{"formula": "low-density amorphous structure of InGaZnO₄ at 4.75 grams per cubic centimetre", "case": "O atom (bonded to 3 In and 1 Ga; 3.59 Å from the defect) at interstitial H (charge -1; as a hydroxyl; nearest metals In at 2.7 Å, In at 2.8 Å, In at 2.8 Å, Ga at 2.8 Å and Ga at 2.9 Å)", "xc": "LAK on r2SCAN geometries", "remark": "such values missed their lab check; a learned potential made the glass; it may ionize in a larger cell; metals trap two of the electrons, and in HSE06 such forms are almost never as stable as charge +1; includes a lasting rearrangement of the glass; the sign means little, as η is near 1", "¹⁷O quadrupole coupling constant (C_Q) [MHz]": 0.76}
{"formula": "amorphous multicomponent oxide with In, Ga and Zn cations in a mole ratio of 4:1:1", "case": "O atom (bonded to 2 In and 1 Ga; 3.18 Å from the defect) at an O vacancy (charge +2; the missing O was bonded to 3 In and 1 Ga; nearest metals In at 2.2 Å, In at 2.3 Å, In at 2.4 Å, Ga at 2.4 Å and In at 3.1 Å)", "xc": "LAK on r2SCAN geometries", "remark": "such values missed their lab check; a learned potential made the glass", "¹⁷O quadrupole coupling constant (C_Q) [MHz]": 4.79}
{"formula": "amorphous multicomponent oxide with In, Ga and Zn cations in a mole ratio of 2:1:2", "case": "O atom (bonded to 3 In and 1 Ga at 1.92 to 2.45 Å), defect-free, melt-quenched sample 1", "xc": "LAK on r2SCAN geometries", "remark": "such values missed their lab check; a learned potential made the glass", "¹⁷O quadrupole coupling constant (C_Q) [MHz]": 3.03}
{"formula": "amorphous multicomponent oxide with In, Ga and Zn cations in a mole ratio of 2:2:1", "case": "O atom (bonded to 1 In, 1 Ga and 2 Zn; 3.64 Å from the defect) at interstitial H (charge +1; as a hydroxyl; nearest metals Ga at 2.2 Å, Ga at 2.5 Å, Ga at 2.7 Å, In at 2.8 Å and Ga at 3.3 Å)", "xc": "DFT (r2SCAN)", "remark": "such values missed their lab check; a learned potential made the glass; the sign means little, as η is near 1", "¹⁷O quadrupole coupling constant (C_Q) [MHz]": -3.72, "quadrupolar asymmetry parameter η_Q": 0.97}
{"formula": "amorphous multicomponent oxide with In, Ga and Zn cations in a mole ratio of 10:1:1", "case": "O atom (bonded to 3 In; 2.77 Å from the defect) at an O vacancy holding one H (charge -1; as H on metal; the missing O was bonded to 3 In; nearest metals In at 2.1 Å, In at 2.2 Å, In at 2.4 Å, Ga at 2.9 Å and In at 3.5 Å)", "xc": "DFT (r2SCAN)", "remark": "such values missed their lab check; a learned potential made the glass; it may ionize in a larger cell; metals trap two of the electrons, and in HSE06 such forms are almost never as stable as charge +1; includes a lasting rearrangement of the glass", "¹⁷O quadrupole coupling constant (C_Q) [MHz]": 5.35, "quadrupolar asymmetry parameter η_Q": 0.26}
{"formula": "amorphous oxide of In and Ga in the atomic ratio 1:2", "case": "O atom (bonded to 2 In and 2 Ga; 3.73 Å from the defect) at an O vacancy (charge 0; the missing O was bonded to 4 In; nearest metals In at 1.9 Å, In at 2.1 Å, In at 2.2 Å, Ga at 3.3 Å and In at 3.6 Å)", "xc": "HSE06 on r2SCAN geometries", "remark": "such values missed their lab check; a learned potential made the glass", "¹⁷O quadrupole coupling constant (C_Q) [MHz]": 3.28}
{"formula": "amorphous multicomponent oxide with In, Ga and Zn cations in a mole ratio of 2:1:1", "case": "O atom (bonded to 3 In and 1 Ga at 1.88 to 2.45 Å), defect-free, melt-quenched sample 3", "xc": "DFT (r2SCAN)", "remark": "such values missed their lab check; a learned potential made the glass", "¹⁷O quadrupole coupling constant (C_Q) [MHz]": 2.68, "quadrupolar asymmetry parameter η_Q": 0.84}
{"formula": "amorphous multicomponent oxide with In, Ga and Zn cations in a mole ratio of 5:1:3", "case": "O atom (bonded to 4 In; 3.11 Å from the defect) at an O vacancy (charge 0; the missing O was bonded to 2 In and 1 Zn; nearest metals In at 1.4 Å, In at 2.1 Å, Zn at 2.2 Å, In at 3.2 Å and Zn at 3.3 Å)", "xc": "LAK on r2SCAN geometries", "remark": "such values missed their lab check; a learned potential made the glass", "¹⁷O quadrupole coupling constant (C_Q) [MHz]": 2.42}
{"formula": "amorphous In-Ga oxide (In:Ga = 2:1)", "case": "O atom (bonded to 3 In and 1 Ga; 3.35 Å from the defect) at an O vacancy (charge +2; the missing O was bonded to 3 In and 1 Ga; nearest metals In at 2.1 Å, Ga at 2.1 Å, In at 2.4 Å, In at 2.7 Å and Ga at 3.1 Å)", "xc": "LAK on r2SCAN geometries", "remark": "such values missed their lab check; a learned potential made the glass", "¹⁷O quadrupole coupling constant (C_Q) [MHz]": -2.71}
{"formula": "amorphous multicomponent oxide with In, Ga and Zn cations in a mole ratio of 5:1:6", "case": "O atom (bonded to 2 In and 2 Zn; 2.74 Å from the defect) at interstitial H (charge -1; as H on metal; nearest metals In at 1.9 Å, In at 2.0 Å, In at 2.2 Å, Zn at 2.9 Å and In at 3.5 Å)", "xc": "LAK on r2SCAN geometries", "remark": "such values missed their lab check; a learned potential made the glass; usually not the lowest form at this charge; includes a lasting rearrangement of the glass", "¹⁷O quadrupole coupling constant (C_Q) [MHz]": 1.32}
{"formula": "amorphous In-Ga oxide (In:Ga = 3:1)", "case": "O atom (neighbours Ga at 1.86 Å (which has 3 O), In at 2.13 Å (5 O), In at 2.21 Å (5 O); 1.88 Å from the defect) at an O vacancy holding one H (charge -1; as H on metal; the missing O was bonded to 3 In and 1 Ga; nearest metals Ga at 1.3 Å, In at 1.7 Å, In at 2.6 Å, In at 2.6 Å and In at 3.7 Å)", "xc": "HSE06 on r2SCAN geometries", "remark": "such values missed their lab check; a learned potential made the glass; metals trap two of the electrons, and in HSE06 such forms are almost never as stable as charge +1; the sign means little, as η is near 1", "¹⁷O quadrupole coupling constant (C_Q) [MHz]": 4.14, "quadrupolar asymmetry parameter η_Q": 0.89}
{"formula": "amorphous Ga₂O₃ (a-Ga₂O₃)", "case": "O atom (bonded to 3 Ga; 3.56 Å from the defect) at an O vacancy holding two H (charge +2; as one H on metal and a hydroxyl; the missing O was bonded to 3 Ga; nearest metals Ga at 1.8 Å, Ga at 1.9 Å, Ga at 2.4 Å, Ga at 3.1 Å and Ga at 3.5 Å)", "xc": "DFT (r2SCAN)", "remark": "such values missed their lab check; a learned potential made the glass", "¹⁷O quadrupole coupling constant (C_Q) [MHz]": 5.73, "quadrupolar asymmetry parameter η_Q": 0.36}
{"formula": "amorphous oxide of Ga and Zn in the atomic ratio 1:2", "case": "O atom (bonded to 1 Ga and 2 Zn; 3.70 Å from the defect) at an O vacancy (charge +2; the missing O was bonded to 4 Zn; nearest metals Zn at 2.1 Å, Zn at 2.4 Å, Zn at 2.5 Å, Zn at 2.9 Å and Ga at 3.0 Å)", "xc": "HSE06 on r2SCAN geometries", "remark": "such values missed their lab check; a learned potential made the glass; includes a lasting rearrangement of the glass", "¹⁷O quadrupole coupling constant (C_Q) [MHz]": 6.45}
{"formula": "amorphous oxide of In and Ga in the atomic ratio 1:1", "case": "O atom (bonded to 2 In and 1 Ga; 3.63 Å from the defect) at an O vacancy (charge 0; the missing O was bonded to 2 In and 1 Ga; nearest metals Ga at 1.5 Å, In at 1.7 Å, In at 2.7 Å, Ga at 3.1 Å and Ga at 3.2 Å)", "xc": "LAK on r2SCAN geometries", "remark": "such values missed their lab check; a learned potential made the glass", "¹⁷O quadrupole coupling constant (C_Q) [MHz]": 5.69}
{"formula": "amorphous Ga-Zn oxide (Ga:Zn = 1:5)", "case": "O atom (bonded to 1 Ga and 2 Zn; 3.54 Å from the defect) at an O vacancy holding two H (charge 0; as two H on metals; the missing O was bonded to 4 Zn; nearest metals Zn at 1.7 Å, Zn at 1.8 Å, Zn at 2.8 Å, Zn at 2.9 Å and Zn at 3.7 Å)", "xc": "LAK on r2SCAN geometries", "remark": "such values missed their lab check; a learned potential made the glass; the sign means little, as η is near 1", "¹⁷O quadrupole coupling constant (C_Q) [MHz]": -4.84}
{"formula": "amorphous oxide of In and Ga in the atomic ratio 1:5", "case": "O atom (bonded to 1 In and 2 Ga; 1.58 Å from the defect) at interstitial H (charge -1; as a hydroxyl; nearest metals Ga at 2.3 Å, Ga at 2.4 Å, In at 2.6 Å, Ga at 2.8 Å and Ga at 3.0 Å)", "xc": "DFT (r2SCAN)", "remark": "such values missed their lab check; a learned potential made the glass; metals trap two of the electrons, and in HSE06 such forms are almost never as stable as charge +1", "¹⁷O quadrupole coupling constant (C_Q) [MHz]": 3.37, "quadrupolar asymmetry parameter η_Q": 0.48}